Formula  Symmetry  System  Functional  Remark  net spin moment [μ_B/atom]
Na2CeYSe4  C2/m, No. 12  -  HSEsol  -  0.12
Mn2CoO3(001)  Immm, No. 71  17.8 Å film  PBE  -  1.95
VNbAs2Br2  Cm, No. 8  two-dimensional crystal, 1 layer  PBE+D3(BJ)  -  0.18
CoMg2Zn2O5  Imm2, No. 44  -  LDA  -  0.30
Ni9Al2Ge(0001)  P-3m1, No. 164  12.2 Å film  PBEsol  doubtful  0.00
VRh2Sn  I4/mmm, No. 139  -  LDA (VWN)  -  0.28
MnFe6(100)  C2/m, No. 12  10.1 Å film  PBE  doubtful  1.36
ScBi2FeO6  R3, No. 146  -  LDA  not the ground state  0.50
Mn3InC  Pm-3m, No. 221  -  LDA  -  0.84
Fe3NiB2(110)  Fmm2, No. 42  7.2 Å film  PBEsol  -  1.09
Ti2NbVO8  C222, No. 21  -  PBE  -  0.16
molybdenum ditelluride (MoTe2)  Pa-3, No. 205  -  r2SCAN  -  0.68
rhombohedral chromium trichloride  -  two-dimensional crystal, 1 layer  rev-vdW-DF2  -  0.75
Ba2SbVO6  Fm-3m  -  PBEsol  -  0.20
B2 FeCo(110)  Pm-3m, No. 221  4.0 Å film  PBEsol  -  2.24
Co  Fm-3m  (111) surface, 16.0 Å film  revPBE  -  1.66